With HSE06, we obtain for an isolated sheet of Mn2TiS6 (C2/m, #12) (2-layer) a largest on-site spin moment of 3.358 μ_B.